Simulation summary

HSEsol gives the (110) surface of HfIrCoIn intermetallic (F-43m) (4.5 Å thin film) (remark: doubtful) a density of states within about 0.2 eV of the Fermi level of 0.396 states/eV per atom.
LDA predicts that the (110) surface of Y<sub>4</sub>RuCu<sub>3</sub> intermetallic (P4/mmm) (12.0 Å thin film) has a density of states within about 0.2 eV of the Fermi level of 0.880 states/eV per atom.
r2SCAN gives the (001) surface of Ag<sub>8</sub>In intermetallic (I4/mmm) (4.1 Å thin film) (remark: doubtful) a density of states within about 0.2 eV of the Fermi level of 0.361 states/eV per atom.
BLYP predicts that the (110) surface of Ti<sub>2</sub>V<sub>2</sub>Ir intermetallic (I4/mmm) (8.6 Å thin film) has a density of states within about 0.2 eV of the Fermi level of 1.032 states/eV per atom.
PBEsol gives the (11-20) surface of titanium indium nitride (Ti<sub>2</sub>InN) (R3m) (7.6 Å thin film) a density of states within about 0.2 eV of the Fermi level of 0.763 states/eV per atom.
HSE06 gives the (110) surface of RuCoCu<sub>2</sub> intermetallic (P4/mmm) (8.8 Å thin film) a density of states within about 0.2 eV of the Fermi level of 0.373 states/eV per atom, a spin polarisation near the Fermi level of -9.42 % and a largest spin moment on one atom of 2.236 μB.
r2SCAN gives the (100) surface of SrIr2Si2 (P4/nmm) (4.1 Å film) (remark: doubtful) a density of states within about 0.2 eV of the Fermi level of 0.343 states/eV per atom.
r2SCAN gives a (111) film of TiAl3 (about 9 Å thick, with Pt for the outermost Al) a density of states within about 0.2 eV of the Fermi level of 0.632 states/eV per atom.
WC predicts that the (110) surface of dysprosium platinum antimonide (DyPtSb) (F-43m) (4.6 Å thin film) (remark: doubtful: the cells may be in different spin or electronic states, so their differences needn't come from the stated change) has a density of states within about 0.2 eV of the Fermi level of 0.298 states/eV per atom, a spin polarisation near the Fermi level of 38.44 % and a largest spin moment on one atom of 5.103 μB.
r2SCAN-L gives the (110) surface of CaSc<sub>4</sub>Ga<sub>5</sub> intermetallic (P4/mmm) (4.8 Å thin film) a density of states within about 0.2 eV of the Fermi level of 0.662 states/eV per atom.
r2SCAN+SOC predicts that hafnium ruthenium germanide (HfRu<sub>2</sub>Ge) (Fm-3m) (remark: doubtful) has a density of states within about 0.2 eV of the Fermi level of 0.082 states/eV per atom.
LDA gives the (100) surface of lanthanum nickel germanide (LaNiGe<sub>3</sub>) (I4mm) (6.6 Å thin film) a density of states within about 0.2 eV of the Fermi level of 0.541 states/eV per atom.
vdW-DF-cx predicts that a nanosheet of TaSn<sub>2</sub>S<sub>4</sub>Se<sub>2</sub> (Cm) (thickness 1 layer) has a density of states within about 0.2 eV of the Fermi level of 0.199 states/eV per atom.
PBEsol predicts that the (001) surface of LuSn<sub>2</sub> intermetallic (Cmcm) (4.3 Å thin film) has a density of states within about 0.2 eV of the Fermi level of 0.253 states/eV per atom.
r2SCAN gives the (111) surface of MoZn3 (Pm-3m) (8.8 Å film) a density of states within about 0.2 eV of the Fermi level of 0.585 states/eV per atom.
OFR2 gives the (100) surface of Ge2Si2C (Imm2) (7.1 Å film) (remark: doubtful: the cells may differ in a second way, such as a distortion that only some of them made, so their differences needn't come from the stated change) a density of states within about 0.2 eV of the Fermi level of 0.241 states/eV per atom.